Task: estimate the optB86b-vdW on r2SCAN geometries result for Bi diffusion by exchange with a vacancy in RuAl (space group Pm-3m, cubic) (occupying the Al lattice site, associated with a missing Al atom) (remark: not checked against measurements; a structure wasn't relaxed in its final electronic state; an upper bound; activation energies built on it missed their lab check).
Answer: migration barrier (in all three dimensions) 3.23 eV and top of the highest hop in which the guest moves (above the lowest guest-vacancy pair) 2.83 eV

Task: estimate the PBEsol on r2SCAN geometries result for Sb migration by the vacancy mechanism in ZrC (space group Fm-3m) (on Zr's site, paired with a vacancy of Zr) (remark: not checked against measurements; a lower path may be missing; activation energies built on it missed their lab check).
Answer: migration barrier (in all three dimensions) 5.91 eV and top of the highest hop in which the guest moves (above the lowest guest-vacancy pair) 3.72 eV

Task: estimate the r2SCAN result for interstitial vanadium diffusion in zinc-blende BN (path: the lowest for long-range travel, charge +2) (remark: a change of spin could lower the barrier; not checked against measurements).
Answer: migration barrier 2.17 eV

Task: estimate the PBEsol on r2SCAN geometries result for Fe migration by the vacancy mechanism in MoP (space group P-6m2) (on P's site, paired with a vacancy of P) (remark: not checked against measurements; an upper bound; activation energies built on it missed their lab check).
Answer: migration barrier (within the (001) plane) 1.81 eV, upper bound on the migration barrier (in all three dimensions) 3.68 eV and top of the highest hop in which the guest moves (above the lowest guest-vacancy pair) 0.62 eV

Q: What does RPBE on r2SCAN geometries give for Ta(i) migration in ZrSi2 (space group Cmcm, orthorhombic) (axis convention c < a < b) (remark: not checked against measurements)?
A: The migration barrier (along [100]) is 1.95 eV, the migration barrier (within the (010) plane) is 2.00 eV, the upper bound on the migration barrier (in all three dimensions) is 4.78 eV and the solution energy at the highest saddle (against bulk Ta) is 4.60 eV.

Q: What does PBEsol give for diffusion of the interstitial Cu in bulk rock-salt ZrN (remark: not checked against measurements)?
A: The migration barrier is 0.89 eV.

Q: What does PBEsol on r2SCAN geometries give for Rh migration by the vacancy mechanism in TiAl3 (space group I4/mmm) (starting from Rh on Al's site and a vacancy of Al, whose lowest pair has Rh moved to Ti's site) (remark: not checked against measurements; activation energies built on it missed their lab check)?
A: The migration barrier (within the (001) plane) is 1.38 eV, the upper bound on the migration barrier (in all three dimensions) is 1.99 eV and the top of the highest hop in which the guest moves (above the lowest guest-vacancy pair) is 1.38 eV.

Q: What does PBEsol on r2SCAN geometries give for interstitial vanadium diffusion in TaB2 (space group P6/mmm, hexagonal) (remark: not checked against measurements)?
A: The migration barrier (within the (001) plane) is 2.03 eV, the migration barrier (in all three dimensions) is 2.42 eV, the solution energy at the highest saddle (against bulk V) is 9.88 eV, the energy of the true interstitial above the lowest form, where it takes a host atom's site is 1.54 eV and the migration barrier as a true interstitial, never resting on a host atom's site is 0.49 eV.

Q: What does optB86b-vdW on r2SCAN geometries give for Ir diffusion by exchange with a vacancy in MoN (space group Pnma, orthorhombic) (on the Mo site, paired with a V_Mo, axes b < c < a) (remark: not checked against measurements; the perfect host can distort, which makes this less sure; activation energies built on it missed their lab check)?
A: The migration barrier (along [010]) is 3.07 eV, the upper bound on the migration barrier (in all three dimensions) is 3.12 eV and the top of the highest hop in which the guest moves (above the lowest guest-vacancy pair) is 1.95 eV.

Task: estimate the optB86b-vdW on r2SCAN geometries result for Ir migration by the interstitial mechanism in W (space group Pm-3n) (remark: not checked against measurements; activation energies built on it missed their lab check).
Answer: migration barrier (in all three dimensions) 0.47 eV

Task: estimate the optB86b-vdW on r2SCAN geometries result for Ni migration by the interstitial mechanism in HfC (space group Fm-3m) (remark: not checked against measurements).
Answer: migration barrier (in all three dimensions) 1.17 eV and solution energy at the highest saddle (against bulk Ni) 6.14 eV

Q: What does r2SCAN give for Ti migration by the vacancy mechanism in ZrB2 (space group P6/mmm) (on Zr's site, paired with a vacancy of Zr) (remark: not checked against measurements; activation energies built on it missed their lab check)?
A: The migration barrier (within the (001) plane) is 5.81 eV, the upper bound on the migration barrier (in all three dimensions) is 8.24 eV and the top of the highest hop in which the guest moves (above the lowest guest-vacancy pair) is 5.31 eV.

Task: estimate the PBEsol on r2SCAN geometries result for Y diffusion by exchange with a vacancy in Mo3Al (space group Pm-3n, cubic) (occupying the Mo lattice site, associated with a missing Mo atom) (remark: not checked against measurements; activation energies built on it missed their lab check).
Answer: migration barrier (along [010]) 4.57 eV, upper bound on the migration barrier (in all three dimensions) 4.68 eV and top of the highest hop in which the guest moves (above the lowest guest-vacancy pair) 4.57 eV

Q: What does r2SCAN give for In(i) migration in bixbyite Y2O3 (path: the lowest for long-range travel, charge +1) (remark: not checked against measurements)?
A: The migration barrier is 1.02 eV, the migration volume (positive if pressure raises the barrier) is 4.7 Å³, the slope of the migration barrier with tensile biaxial strain in the (001) plane (minimum over orientations) is -107 meV/%, the slope of the migration barrier with tensile biaxial strain in the (001) plane (maximum over orientations) is 26 meV/%, the slope of the migration barrier with tensile strain under uniaxial stress along [110] (minimum over orientations) is -43 meV/% and the slope of the migration barrier with tensile strain under uniaxial stress along [110] (maximum over orientations) is 34 meV/%.

Task: estimate the r2SCAN result for Ir diffusion by exchange with a vacancy in TaN (space group P-6m2, hexagonal) (occupying the Ta lattice site, associated with a missing Ta atom) (remark: not checked against measurements; activation energies built on it missed their lab check).
Answer: migration barrier (within the (001) plane) 3.91 eV, upper bound on the migration barrier (in all three dimensions) 4.84 eV and top of the highest hop in which the guest moves (above the lowest guest-vacancy pair) 3.59 eV

Q: What does r2SCAN give for diffusion of the pair of substitutional Sn and a vacancy on Ni sites in bulk MnP-type NiSi (remark: not checked against measurements; the defect's lowest form includes an antisite, and might come apart)?
A: The migration barrier is 2.48 eV.

Task: estimate the RPBE on r2SCAN geometries result for Na migration by the vacancy mechanism in Os (space group P63/mmc) (on Os's site, paired with a vacancy of Os) (remark: not checked against measurements).
Answer: migration barrier (within the (001) plane) 2.81 eV, upper bound on the migration barrier (in all three dimensions) 2.94 eV, top of the highest hop in which the guest moves (above the lowest guest-vacancy pair) 0.65 eV and solute-vacancy binding energy (positive if they attract) 0.47 eV

Q: What does RPBE on r2SCAN geometries give for Au migration by the interstitial mechanism in Nb4N3 (space group I4/mmm) (remark: not checked against measurements)?
A: The migration barrier (within the (001) plane) is 3.30 eV, the upper bound on the migration barrier (in all three dimensions) is 3.87 eV and the solution energy at the highest saddle (against bulk Au) is 8.38 eV.

Q: What does RPBE on r2SCAN geometries give for Nb diffusion by exchange with a vacancy in IrAl (space group Pm-3m, cubic) (occupying the Al lattice site, associated with a missing Al atom) (remark: not checked against measurements; activation energies built on it missed their lab check)?
A: The migration barrier (in all three dimensions) is 3.23 eV and the top of the highest hop in which the guest moves (above the lowest guest-vacancy pair) is 3.23 eV.

Task: estimate the PBEsol result for Au migration by the interstitial mechanism in cubic Sc2O3 (space group Ia-3) (path: the lowest for long-range travel, charge +1) (remark: not checked against measurements).
Answer: migration barrier 1.17 eV

Task: estimate the RPBE result for a missing tungsten atom on the C11b WSi2(110) surface terminated by both silicon and tungsten (without surface reconstruction) (remark: the same calculation in r2SCAN missed its lab check on pure metals' adatoms; its lowest form is Si vacancy plus Si on W's site; may not be converged with the cell's size; this ideal face wouldn't be stable in equilibrium).
Answer: migration barrier (across [-110]) 2.27 eV

Q: What does optB86b-vdW on r2SCAN geometries give for Ru(i) migration in Ni2Si (space group Pnma, orthorhombic) (c > a > b) (remark: not checked against measurements)?
A: The migration barrier (along [010]) is 1.78 eV and the solution energy at the highest saddle (against bulk Ru) is 4.75 eV.

Task: estimate the r2SCAN result for Bi migration by the vacancy mechanism in NbAl3 (space group I4/mmm) (on Al's site, paired with a vacancy of Al) (remark: not checked against measurements; activation energies built on it missed their lab check).
Answer: migration barrier (within the (001) plane) 1.25 eV, upper bound on the migration barrier (in all three dimensions) 2.15 eV and top of the highest hop in which the guest moves (above the lowest guest-vacancy pair) 0.83 eV

Task: estimate the PBEsol result for Sn(i) migration in cubic AlAs (path: the lowest for long-range travel, charge +2) (remark: not checked against measurements).
Answer: migration barrier 0.90 eV